r2SCAN run on NiBi2HfO6 [R3, No. 146] (remark: doubtful) finished: direction-averaged hole mass mh (harmonic mean) = 1.726 m0
LDA run on ZrSiC2 [P63mc, No. 186] finished: direction-averaged hole mass mh (harmonic mean) = 0.182 m0
PBE+D3(BJ) run on 3R-MoSSe, +2% uniaxial strain along [11-20], other dimensions held finished: direction-averaged hole mass mh (harmonic mean) = 0.728 m0, total energy per atom referenced to zero strain = 4.299 meV/atom, uniaxial stress (tension positive) = 3.881 GPa
LDA run on WMoO6 [Pm, No. 6], -2% biaxial strain in the (001) plane (remark: doubtful) finished: direction-averaged hole mass mh (harmonic mean) = 1.597 m0